DFT-r2SCAN run on tetragonal CaSbZr (No. 129) finished: phonon-limited resistivity at 300 K = 26.2 μΩ cm
DFT-r2SCAN run on Mg2TaN3 (C2/m) finished: energy of formation = -1.32 eV/atom
PBEsol+SOC run on cubic Cu2ZnZr (No. 225) (remark: without LO-TO splitting) finished: top optical phonon = 225 cm-1
PET-MAD-S 1.6 (machine-learned potential) run on Li4NBr (R-3m) finished: energy of formation = -0.94 eV/atom
HSEsol run on IrB (Pnma) finished: calculated band gap = 0.00 eV
DFT-PBEsol run on rhombohedral NaO3Os (No. 167) finished: net moment = 0.00 μB/atom
DFT (LDA) run on tetragonal CdIn5 (No. 123) finished: volume = 24.1 Å³/atom
HSE03 run on monoclinic Cl2H2O2PbSr (No. 8) finished: volume = 18.3 Å³/atom
HSE12s run on cubic InLiMoOs (No. 216) finished: lowest optical phonon at the zone centre (negative if imaginary) = 144.5 cm⁻¹
evGW@r2SCAN run on trigonal MgTe6Zn5 (No. 156) finished: calculated smallest direct gap = 2.834 eV
DFT-HSE06 run on cubic CdPtSn (No. 216) finished: calculated band gap = 0.00 eV
DFT-r2SCAN run on monoclinic HgPSb (No. 8), [010] axis strained by +1.6%, remaining dimensions unchanged finished: density of states within about 0.2 eV of the Fermi level = 0.077 states/eV per atom